compound, space group, case, theory, remark, result
RuO2I → RuO2 + I (gas phase), -, -, ωB97M-V//ωB97X-D3(BJ), "not checked against measurements; unsure, as CCSD(T) disagrees", 0 K bond dissociation energy 1.88 eV
α-cristobalite SiO2(101) with a surface Si-H density of 4.9 nm⁻², -, "(dimethylamino)trimethylsilane adsorbed, 1.63 nm² slab cell, gas phase at 10 Pa", transition-state theory on HSE06-D3(BJ)//r²SCAN+rVV10, not checked against measurements, "log10 of the equilibrium fractional coverage of the molecular (non-dissociated) precursor state at 250 °C, ignoring its reactions -8.7"
free-standing (101) slab of tetragonal (P42/nmc) HfO2 with 6 cation layers, -, "hkl for a 3.6 × 3.6 × 5.2 Å cell, adsorbate-free, 2 Hf → Sc substitution + 1 O vacancy per 45 Å² cell, Sc in cation layer 1 from the surface", one-shot HSE06 on r²SCAN+rVV10 orbitals and geometries, not checked against measurements; includes the doped film's leaving its phase, solution energy (taking up bixbyite Sc2O3 and giving off monoclinic HfO2) -0.748 eV per Sc
CH3CH2CH3 adsorbed on Ru(0001), -, -, detailed balance with unit sticking on r²SCAN+rVV10//rev-vdW-DF2, the same calculation in rev-vdW-DF2 missed its lab check on binding energies, log10 of the rate constant for desorption in s⁻¹ at 200 °C 9.7; log10 of the rate constant for desorption in s⁻¹ at 300 °C 10.6; log10 of the rate constant for desorption in s⁻¹ at 400 °C 11.2
Ti substituting for Hf in a stack of amorphous HfO2 sandwiched between Ti3AlC(001) electrodes, -, "2.2 Å from the terminating plane of the electrode at interface 1, local bonding 1 Al + 5 O, density per area 7.2×10¹³ cm⁻²", r2SCAN, one site in one model; includes a wider rearrangement of the stack; not checked against measurements, formation energy at the electrode's Fermi level (against hcp Ti and hcp Hf) 0.72 eV
clean copper (111) versus OH-terminated amorphous SiO2 (4.1 OH/nm²), -, "initial uptake of RuO4 after the inhibitor trimethoxy(phenyl)silane (100 Pa; a full layer wherever it stays), p_precursor = 10 Pa", transition-state theory on optB88-vdW//r²SCAN+rVV10 (no better than guessing on published processes), "r2SCAN+rVV10 missed its lab check on sticking probabilities; first steps on ideal surfaces, not a film's selectivity; one patch of a glass that a learned potential made; the limits are for a further step that takes 1 s or no time; the slab has a lower form; this approach missed its lab check on selectivity; uptake on Cu(111) may be too high", lower limit of the common logarithm of the Cu(111)-to-SiO2 uptake-rate ratio at 150 °C 10.1; upper estimate of log10 of the uptake rate on Cu(111) relative to SiO2 at 150 °C 22.2
amorphous In-Ga-Zn-O (In:Ga:Zn = 3:1:2), -, "Zn atom (bonded to 4 O; 2.28 Å from the defect) at interstitial H (charge -1; as a hydroxyl; nearest metals Zn at 2.3 Å, Ga at 2.4 Å, Zn at 2.7 Å, In at 2.8 Å and Ga at 2.8 Å)", r2SCAN, "not checked against measurements; a learned potential made the glass; it may ionize in a larger cell; metals trap two of the electrons, and in HSE06 such forms are almost never as stable as charge +1; includes a lasting rearrangement of the glass; without the cell's charged background, about 0.2 eV higher per unit of positive charge; with the core hole its sign may differ", "initial-state Zn 1s binding energy relative to the average for zinc in the defect-free film 0.33 eV; Zn 1s binding energy shift in the initial-state approximation, relative to the same atom without the defect 0.37 eV"
zinc-blende GaAs, -, "O_As, uncharged, unpaired electrons: 1, O shifted off its ideal site, 1E20 defects per cm³", r²SCAN + T-matrix and Boltzmann transport, this method missed its lab check; leaves out scattering by the defect's spin or reorientation, phonon heat conductivity at a temperature of 200 K 27.7 W/(m K); phonon heat conductivity at a temperature of 400 K 16.6 W/(m K); phonon heat conductivity at a temperature of 600 K 12.0 W/(m K)
"Pca2_1 HfO2:W with 12.5% W and 6.25% charge-compensating vacancies, both on the cation sublattice", -, "zero stress, single Hf26W4O64 SQS, single domain, axis 1 ∥ long axis, axis 3 ∥ P (fluorite reference)", PBEsol, "not checked against measurements; uncertain, as one strain is very soft", piezoelectric coefficient d33 -2.5 pm/V; piezoelectric coefficient d31 -10.9 pm/V; piezoelectric coefficient d32 -2.6 pm/V; piezoelectric coefficient d15 -12.1 pm/V; piezoelectric coefficient d24 8.1 pm/V
bare W(110) surface, -, "(cyclopentadienyl)tris(dimethylamido)hafnium adsorbed on a full inhibitor layer of trimethoxy(phenyl)silane (bound by SiPh(OMe)3 → SiC9H13O3* + ½ H2; 1.3 per nm²), 1.48 nm² of surface per supercell", rev-vdW-DF2//r²SCAN+rVV10, not checked against measurements, non-dissociative adsorption energy (negative if bound) -1.03 eV
amorphous Si3N4 with 4.3 NH2 and 4.3 NH per nm², -, "etch step (*N)2SiF2 + HF(g) → (*N)SiF3 + *NH (HF breaking the Si-N back bond; once the site has reacted with 1 HF), at the Si that starts bonded to F at 1.59, F at 1.61, N at 1.73 and N at 1.75 Å, whose 1.73 Å bond breaks, 1.16 nm² cell", rev-vdW-DF2//r²SCAN+rVV10, "not checked against measurements; its edge-sharing tetrahedra may be unusually reactive; one patch of a glass that a learned potential made; one site of one small amorphous model; the surface is metastable, as it has a lower form", ΔE_rxn from isolated reactants to product -0.02 eV
gas-phase reaction MoOCl3 + HI → MoOCl2I + HCl, -, -, transition-state theory with Eckart tunneling on r²SCAN-D4//ωB97X-D3(BJ), the same calculation in ωB97M-V missed its lab check on rates, log₁₀[k∞(100 °C)/(cm³ molec⁻¹ s⁻¹)] -12.2; log₁₀[k∞(200 °C)/(cm³ molec⁻¹ s⁻¹)] -12.5; log₁₀[k∞(300 °C)/(cm³ molec⁻¹ s⁻¹)] -12.7; log₁₀[k∞(400 °C)/(cm³ molec⁻¹ s⁻¹)] -12.7
"MoCl5 adsorbed on Si(100)-(2×1), with one NH2 and one H on each dimer, and every NH2 on the same side of the row", -, "coverage 0.85 per nm², intact", r²SCAN+rVV10, "partly dissociated, with a bond stretched by over 18%; a bond of the surface opens", "Bader charge on the adsorbate (net, positive for electron loss) -1.60 e; adsorption-induced vacuum level shift 1.57 eV; absolute Hirshfeld spin moment of the adsorbate 1.00 μB"
gaseous Hf(NMe2)4, -, name: tetrakis(dimethylamido)hafnium (TDMAH), ωB97M-V//ωB97X-D3(BJ), -, "E(cation, optimized) − E(cation, neutral geometry) -0.69 eV"
the gas-phase reaction NbO(OtBu)3 → NbO(OH)(OtBu)2 + Me2C=CH2, -, -, transition-state theory on CCSD(T)//PBE0-D3(BJ), not checked against measurements, log10 of the HPL rate constant k∞ in s⁻¹ at 200 °C -10.8; log10 of the HPL rate constant k∞ in s⁻¹ at 300 °C -6.4; log10 of the HPL rate constant k∞ in s⁻¹ at 400 °C -3.2
oxygen vacancy near the a-Al2O3/a-InGa3Zn2O8 interface, -, "z = 4.0 Å into a-InGa3Zn2O8 (z = 0 at interface 1), bonding neighbors: 2 Ga, 1 In", r2SCAN, one site in one model; shallow levels aren't counted; a nearby site is lower; a lower state of another sort isn't counted; a lower structure may be missing, stable charge state at the VBM of amorphous InGa3Zn2O8 2 e; stable charge state with the Fermi level at the conduction band minimum of a-InGa3Zn2O8 0.00 e
gaseous TeI2, -, name: tellurium diiodide, CCSD(T)//ωB97X-D3(BJ), "not checked against measurements; probably a little low, as the bonds to iodine come out too short", EA_vert 1.20 eV; VDE of the anion 3.37 eV
"H_i defect in amorphous In-Ga-Zn oxide, cation ratio In:Ga:Zn = 2:1:2", -, "charge state 0, H bonded to two Zn atoms (1.75 and 1.82 Å), closest O 2.33 Å away from H", r2SCAN, a learned potential made the glass, net atomic charge of H from Bader analysis -0.18 e
4-formula-unit perovskite SrTiO3 cell containing 1 Zn in place of Ti and 1 vacant O site, -, "lowest-energy arrangement identified, zero stress, space group Cm (No. 8)", r²SCAN+rVV10, not checked against measurements; its symmetry isn't settled, avg. bond distance for Sr 2.702 Å; min. Sr bond length 2.467 Å; effective coordination number of Sr 9.7; maximum displacement d_max of Sr from its ideal site 0.16 Å; avg. bond distance for Ti 1.925 Å; min. Ti bond length 1.757 Å
reaction CH* → C* + H* on Si-terminated C54-TiSi2(111), -, -, optB88-vdW//rev-vdW-DF2, the same calculation in rev-vdW-DF2 missed its lab check, activation energy from the adsorbed reactant 1.14 eV
gas-phase reaction Ga(OEt)3 → Ga(OEt)2 + OEt, -, -, ωB97M-V//PBE0-D3(BJ), not checked against measurements, bond dissociation enthalpy (BDE) at 298 K 361.4 kJ mol⁻¹; Gibbs free energy of reaction at 298 K and 1 bar 301 kJ mol⁻¹; Gibbs free energy of reaction at 500 K and 1 bar 257 kJ mol⁻¹; Gibbs free energy of reaction at 700 K and 1 bar 214 kJ mol⁻¹
gas-phase dissociative electron attachment e⁻ + HfCl(OMe) → HfCl + OCH3⁻, -, -, ωB97M-V//ωB97X-D3(BJ), not checked against measurements; the spin-orbit correction may lower a closed shell slightly too much, reaction threshold energy from thermochemistry at 0 K 3.85 eV
MoO2Cl2 adsorbed on germanium (100)-(2×1) terminated with one H per dimer atom, -, "intact molecule, surface coverage 0.78 nm^-2", ωB97M-V//r²SCAN+rVV10, "not checked against measurements; at best metastable, as a reacted form is lower in r2SCAN+rVV10", adsorbate binding energy Eb (more negative = stronger binding) -0.52 eV
Si-Si scission by OH⁻(aq) (Si model cluster: Si(OH)3-SiH3), -, "no further explicit waters, etchant at 1 mol/L, associative path", LC-ωPBE-D3(BJ)/SMD//B3LYP-D4, "this method missed its lab check; with so few waters the separated reactants lie too high, so the etchant seems too reactive", "relative Gibbs energy of the pre-reactive complex (25 °C, separated reactants as zero) -53.1 kJ mol⁻¹; activation free energy from the separated reactants to the first transition state (Si–O bond formation) at 25 °C 3.2 kJ mol⁻¹; relative Gibbs energy of intermediate 1 (adduct, 25 °C, separated reactants = 0) -32.9 kJ mol⁻¹; ΔG(IM2) relative to isolated reactants (bond cleaved, new group on central atom, T = 25 °C) -60.4 kJ mol⁻¹; G(TS3, H transfer) − G(isolated reactants) at 25 °C -54.6 kJ mol⁻¹; Gibbs free energy of the product complex relative to the separated reactants at 25 °C -135.7 kJ mol⁻¹"
amorphous InGaZnO4 (cooled at 3 K/ps), -, "O atom (bonded to 1 In, 2 Ga and 1 Zn; 3.20 Å from the defect) at an O vacancy holding one H (charge +1; as H on metal; the missing O was bonded to 3 In; nearest metals In at 2.1 Å, In at 2.1 Å, In at 2.2 Å, Zn at 2.9 Å and Ga at 3.4 Å)", r2SCAN, "such values missed their lab check; a learned potential made the glass; the sign means little, as η is near 1", electric quadrupole coupling constant C_Q of the O-17 nucleus 1.61 MHz; quadrupolar asymmetry 0.97
interstitial H near the interface of Al2O3 on As-terminated In0.5Ga0.5As(001), -, "1.2 Å into the In0.5Ga0.5As from interface 2, the lower As-terminated (001) face of In0.5Ga0.5As against Al2O3, bonded to 1 As at charge +1, bonded to 1 As at charge -1", HSE06, one site in one model; a metastable level; includes a wider rearrangement of the stack; this method missed its lab check, defect level above the In0.5Ga0.5As VBM for a change of charge from 0 to -1 with atoms frozen in the initial-state geometry 0.72 eV; energy gained by relaxing the defect in charge state -1 from the geometry of charge state 0 0.44 eV; defect level above the In0.5Ga0.5As VBM for a change of charge from -1 to 0 with atoms frozen in the initial-state geometry -0.19 eV; energy gained by relaxing the defect in charge state 0 from the geometry of charge state -1 0.47 eV; configuration-coordinate difference ΔQ between the 0 and -1 charge states 7.1 amu^½ Å
amorphous SiCN:H dielectric whose H atomic fraction is 39% (represented by Si36N22C28H54), -, "one Xe atom, at the TS, bottleneck of one cell, d(center–nearest atom) = 0.98 Å in the unperturbed host, guest–host d_min = 2.59 Å for Xe···H", r²SCAN+rVV10, the glass is a bond-switching model, Bader atomic charge Q(Xe) 0.03 e; displacement of the most displaced atom of the amorphous host 2.01 Å; strain energy stored in the glass 0.90 eV
Ga in place of one Si atom 3.1 Å below the Ni-terminated δ-Ni2Si(100) surface, -, axes b < a < c, r²SCAN+rVV10 on rescaled rev-vdW-DF2 geometries, the same calculation in rev-vdW-DF2 missed its lab check on pure metals, energy of segregation from the corresponding site 3.5 Å deep to this site (negative if favorable) 0.06 eV
amorphous In-Ga-Zn-O (In:Ga:Zn = 1:1:2), -, "In atom (with a share of the trapped electrons; neighbours O at 2.18, 2.19, 2.31 and 2.32 Å; nearest metal In at 2.89 Å; 3.76 Å from the defect) at interstitial H (charge -1; as a hydroxyl; nearest metals Ga at 2.3 Å, Zn at 2.4 Å, Zn at 2.5 Å, Zn at 2.5 Å and In at 3.1 Å)", r2SCAN, "such values missed their lab check, which had only other elements; a learned potential made the glass; it may ionize in a larger cell; metals trap two of the electrons, and in HSE06 such forms are almost never as stable as charge +1", nuclear quadrupole interaction constant C_Q(¹¹⁵In) -274 MHz; quadrupolar asymmetry 0.16
ordered In0.75Al0.25As, P-43m, "Fe_In, ordered alloy", r²SCAN+rVV10 with HSE06 band edges, "spin-orbit coupling matters here, and is left out; less sure for a partly filled d or f shell; this method missed its lab check", (0/−1) level relative to the valence band maximum 0.80 eV; (0/−1) level's depth below the conduction band minimum 0.23 eV
a 2-atom Al cluster on monolayer WS2, -, "lowest form found, unreacted with the surface", PBEsol, the same calculation in r2SCAN+rVV10 missed its lab check, energy per atom to break the cluster up completely into isolated adatoms on the surface 0.27 eV; detachment energy of one atom to an isolated adatom 0.53 eV; formation energy per atom relative to the bulk metal 2.22 eV; Eb = (E_slab + n E_atom − E_cluster/slab)/n 1.59 eV
splitting of surface-bound SiHN(C(CH3)(NCH3))(CH3) into surface-bound SiN(C(CH3)(NCH3))(CH3) and one H adatom on the CoSi2(111) slab terminated by silicon, -, -, optB88-vdW//rev-vdW-DF2, the same calculation in rev-vdW-DF2 missed its lab check, activation energy from the adsorbed reactant 1.10 eV